First-principles data

| Crystal | Case | Method | Remark | Core-level Si 2p binding-energy shift (relative to the same atom without the defect) [eV] |
|---|---|---|---|---|
| SiO₂/Si(110) interface | Si atom (bonded to 4 Si at 2.36 to 2.52 Å; 3.5 Å from the defect's centre; 8.5 Å into the Si from the interface) at a Si vacancy (charge 0; 6.7 Å into the Si from the interface) in a stack | HSE06 ΔSCF | atoms' shifts narrowly missed their lab check; one small model of the interface; the frozen core made Si's shifts 12% too large in test molecules | 0.19 |